DFT results

We ran r2SCAN+rVV10 on KLiIrCl6 in P-31c and found that its energy above the convex hull is 49 meV atom⁻¹, its E_coh per atom is 3.35 eV/atom, its ρ_calc is 3.23 g/cm^3, its SOC-corrected formation energy is -1.375 eV/atom and its cohesive energy with SOC is 3.27 eV/atom.